Task: estimate the HSE12s result for Hf₃Zr₃GaBi₂ (P-62m).
Answer: density of states within about 0.4 eV of the Fermi level 0.328 states/eV per atom and energy of mixing from Hf6GaBi2 and Zr6GaBi2 in the P-62m structure -41.40 meV/atom

Q: What does r2SCAN give for the (010) face of In₃Ga₂As₃Sb₂ (Imm2) (4.3 Å thick film)?
A: The electron affinity is 4.10 eV.

Q: What does HLE17 give for a substitutional Mo impurity at the Cu site (MoCu) in CuBC₄N₄ (P-43m) (1/4 substitution)?
A: The net spin moment of the cell is 0.982 μB and the largest spin moment on one atom is 0.394 μB.

Task: estimate the SOGGA result for Sc₃Rh (Pnma).
Answer: density of states within about 0.4 eV of the Fermi level 1.048 states/eV per atom

Task: estimate the BEEF-vdW result for LaNi₂In (Pmma).
Answer: density of states within about 0.4 eV of the Fermi level 0.672 states/eV per atom

Task: estimate the r2SCAN+D3(BJ) result for a substitutional Hg impurity at the Zn site (HgZn) in Ag₂ZnSiS₄ (Pc) (1/4 substitution) (remark: doubtful: it includes the strain energy of another functional's geometry).
Answer: substitution energy 1.57 eV

Q: What does v2-sregTM give for Ti2ZnO (Cmcm)?
A: The density of states within about 0.2 eV of the Fermi level is 0.706 states/eV per atom.

Q: What does PBEsol give for the (001) surface of ZrNiSi2 (Cmcm) (3.8 Å film)?
A: The surface energy is 1.79 J/m².

Task: estimate the r2SCAN result for Ca₂Ir₂GaSi (P4mm).
Answer: lattice constant a 4.199 Å and lattice constant c 6.931 Å

Q: What does r2SCAN+rVV10 give for Co substituting for V in TiVCl6 (C2/m) (1 in 4)?
A: The lattice constant a is 6.114 Å, the lattice constant b is 10.60 Å, the lattice constant c is 5.868 Å, the mean distance from the doped site to its 6 nearest neighbours is 2.409 Å and the change in volume per atom is -0.338 %.

Task: estimate the optB86b-vdW result for the (100) face of Ti₂RhSi₂ (P4/mbm) (9.1 Å thick film).
Answer: density of states within about 0.2 eV of the Fermi level 0.614 states/eV per atom

Q: What does r2SCAN give for BaAuAl₂Ge (I4mm)?
A: The density of states within about 0.2 eV of the Fermi level is 0.276 states/eV per atom.